{"formula": "tetragonal Ir₂LaSi", "sg": "I4₁/amd, No. 141", "xc": "r2SCAN meta-GGA", "occupation n_3p per Si atom": 2.7, "centre of gravity of the occupied Si 3p states with respect to the Fermi energy [eV]": -4.25}
{"formula": "CaLaRh4In2", "sg": "P-6m2", "xc": "r2SCAN meta-GGA", "L*": 80, "CIE 1976 a* coordinate": 0.00, "color parameter b*": 3, "chroma C*": 3}